DFT results

At the HSE06 hybrid DFT level, an O vacancy near the interface of amorphous Al2O3 on amorphous InGa3Zn2O8 (2.4 Å into the amorphous InGa3Zn2O8 from interface 1, at a site bonded to 2 Ga + 2 Zn) (remark: one site in one model; a metastable level; the glass itself may hold the carrier; includes a wider rearrangement of the stack; not converged with the cell's size; this method missed its lab check) shows a defect level (+1/0) above E<sub>V</sub> of a-InGa<sub>3</sub>Zn<sub>2</sub>O<sub>8</sub> of 2.36 eV, a conduction band minimum of amorphous InGa<sub>3</sub>Zn<sub>2</sub>O<sub>8</sub> minus the (+1/0) charge transition level of 0.50 eV, a defect level (+1/0) above E<sub>V</sub> of a-Al<sub>2</sub>O<sub>3</sub> of 2.11 eV and a conduction band minimum of amorphous Al<sub>2</sub>O<sub>3</sub> minus the (+1/0) charge transition level of 3.32 eV.